DFT results

## one Sc atom on free-standing graphene with a single C vacancy whose 3 rim atoms are replaced by N
r²SCAN+rVV10 results
remark: this method missed its lab check; an electronic state is unsure
binding energy (at its deepest site, against the free atom, positive if bound): 6.31 eV
energy relative to bulk Sc (at its deepest site): -2.11 eV
energy relative to an adatom on the pristine sheet (at its deepest site): -4.75 eV

## Mo (molybdenum) (Im-3m), interstitial N paired with Ti substituting for Mo, separated by 1.89 Å, 4 host atoms adjacent to both, 5 Mo around N, 108-site supercell
PBEsol on rescaled r²SCAN geometries results
remark: not checked against measurements; the interaction reaches far, so further shells and periodic images may matter
binding energy (positive if they attract): 0.556 eV

## single Ir atom on freestanding monolayer 1H-WS₂ with one W and three adjacent S atoms removed from the upper face
RPBE on r²SCAN+rVV10 geometries results
remark: the same calculation in r2SCAN+rVV10 missed its lab check
binding energy (at its deepest site, against the free atom, positive if bound): 7.45 eV
energy relative to an adatom on the pristine sheet (at its deepest site): -5.39 eV

## one W atom on free-standing pristine monolayer 1T-HfSe2
HSE06+rVV10 on r²SCAN+rVV10 geometries results
remark: the same calculation in r2SCAN+rVV10 missed its lab check; may not be converged
binding energy (at its deepest site, against the free atom, positive if bound): 4.05 eV
energy relative to the free atom (at the transition state for passing through): -2.31 eV

## one Zn atom on an ideal, vacancy-free GaSe ML membrane (freestanding)
HSE06+rVV10 on r²SCAN+rVV10 geometries results
remark: the same calculation in r2SCAN+rVV10 missed its lab check
binding energy (at its deepest site, against the free atom, positive if bound): 0.16 eV
energy relative to the free atom (at the transition state for passing through): 1.93 eV

## Al (aluminum) (Fm-3m), interstitial O paired with Ru substituting for Al, supercell of 108 sites, d_pair = 2.23 Å, no host neighbors in common, CN(O–Al) = 3
PBEsol on rescaled r²SCAN geometries results
remark: not checked against measurements; takes r2SCAN's k-mesh correction, which is too large for this functional
binding energy (positive if they attract): -0.658 eV

## Zr single atom on pristine 1T-phase PtSe₂ monolayer, free-standing
RPBE on r²SCAN+rVV10 geometries results
remark: the same calculation in r2SCAN+rVV10 missed its lab check
binding energy (at its deepest site, against the free atom, positive if bound): 6.74 eV
energy relative to the free atom (at the transition state for passing through): -3.30 eV

## one Rh atom on unsupported monolayer h-BN with a hole formed by removing one N and its three neighbours, its 6 rim atoms replaced with O
rev-vdW-DF2 on r²SCAN+rVV10 geometries results
remark: the same calculation in r2SCAN+rVV10 missed its lab check
binding energy (at its deepest site, against the free atom, positive if bound): 1.11 eV
energy relative to the free atom (at the transition state for passing through): -0.72 eV
energy relative to an adatom on the pristine sheet (at its deepest site): 0.22 eV
energy relative to an adatom on the pristine sheet (at the transition state for passing through): 0.61 eV